According to r²SCAN, UFe4Al (F-43m) (remark: doubtful) has an E_form of 0.02 eV atom⁻¹.
At the N12 level, Ti2ScN (#166) shows an E_form of -0.84 eV atom⁻¹.
According to HSE, LaFeAl4 (#51) (remark: doubtful: it includes the strain energy of another functional's geometry) has an E_form of -0.27 eV atom⁻¹.
According to HSE, MgAu5Sn (P4/mmm) has an E_form of -0.21 eV atom⁻¹.
At the HSE level, Ti6CuTe2 (P-62m) shows an E_form of -0.40 eV atom⁻¹.
According to SevenNet-l3i5 (machine-learned potential), BaCu (#62) has an E_form of -0.06 eV atom⁻¹.
According to r²SCAN, ZrPd2Al (P63/mmc) has an E_form of -0.87 eV atom⁻¹.
According to TM, Fe5Pt4 (I4/mmm) (spins ferromagnetic) (remark: doubtful: it includes the strain energy of another functional's geometry) has an E_form of -0.13 eV atom⁻¹.
According to PET-OMat-S (machine-learned potential), La3LuPt4Sn2 (Amm2) has an E_form of -1.11 eV atom⁻¹.
According to rVV10, Mg2SbAs3 (Cmc21) (remark: doubtful: it includes the strain energy of another functional's geometry) has an E_form of -0.22 eV atom⁻¹.
According to AM05, Sn3SSeTe (C2) (C2 order with 71% unlike pairs) (remark: doubtful: it includes the strain energy of another functional's geometry) has an E_form of -0.33 eV atom⁻¹.
According to r²SCAN, LaAg5Se4 (#12) has an E_form of -0.64 eV atom⁻¹.
According to HSE, RuPdGe2Si2 (#166) (remark: doubtful: it includes the strain energy of another functional's geometry) has an E_form of -0.20 eV atom⁻¹.
According to DFT-LDA, Ti3NbCu2 (#123) has an E_form of -0.02 eV atom⁻¹.
At the DFT-LDA level, AuAgO2 (#166) (remark: doubtful: it includes the strain energy of another functional's geometry) shows an E_form of -0.01 eV atom⁻¹.
At the GGA-PBEsol level, RbBrCl2 (#166) shows an E_form of -1.16 eV atom⁻¹. When RbBrCl2 (phase not stated) is measured, the formation enthalpy is -116.2 kcal/mol, or -1.26 eV/atom (298 K).
At the r²SCAN level, AgPd3Au2Sn8 (#6) shows an E_form of -0.24 eV atom⁻¹.
According to SCAN+rVV10, NbCoNi (#63) has an E_form of -0.17 eV atom⁻¹.
At the GGA-PBEsol level, Rb2ZrBr6 (#225) shows an E_form of -1.78 eV atom⁻¹.
According to GAM, VMoB2 (#9) (remark: doubtful: it includes the strain energy of another functional's geometry) has an E_form of -0.92 eV atom⁻¹.
According to HSE, SrRhHgGa2 (#123) (remark: doubtful: it includes the strain energy of another functional's geometry) has an E_form of -0.49 eV atom⁻¹.
According to GGA-PBEsol, RbKMg2BiSb (#39) has an E_form of -0.53 eV atom⁻¹.
According to r²SCAN, Cu6Fe2SnS8 (#115) (remark: not the ground state) has an E_form of -0.44 eV atom⁻¹.
At the DFT-LDA level, lanthanum yttrium oxide (LaYO3) (#74) (remark: doubtful: it includes the strain energy of another functional's geometry) shows an E_form of -3.79 eV atom⁻¹.
At the r²SCAN level, MnCo7 (P-6m2) (remark: doubtful) shows an E_form of 0.04 eV atom⁻¹.
At the r2SCAN+rVV10 level, MgIrRuNiC (Pmmm) shows an E_form of -0.05 eV atom⁻¹.
At the r2SCAN+SOC level, Sc2PdCu2 (#139) (remark: doubtful: it includes the strain energy of another functional's geometry) shows an E_form of -0.52 eV atom⁻¹.
At the PET-OMat-S (machine-learned potential) level, Au5Zn4Si (P4/mmm) shows an E_form of -0.11 eV atom⁻¹.
At the r²SCAN level, La3Fe2Sn7 (Cmmm) (remark: doubtful: it includes the strain energy of another functional's geometry) shows an E_form of -0.46 eV atom⁻¹.
At the rVV10 level, CI3F (Pnma) shows an E_form of -0.33 eV atom⁻¹.
At the GGA-PBEsol level, MgHfPd2 (#65) shows an E_form of -0.69 eV atom⁻¹.
According to AM05, MgLaNi2Sb2 (#164) (remark: doubtful: it includes the strain energy of another functional's geometry) has an E_form of -0.64 eV atom⁻¹.